Simulation summary

Formula  Theory  Remark  Thermochemical onset at 0 K [eV]
the gas-phase dissociative electron attachment e⁻ + MoCpCl(CO)3 → MoCpCl(CO)2⁻ + CO  PBE0-D3(BJ)//ωB97X-D3(BJ)  not checked against measurements  -0.81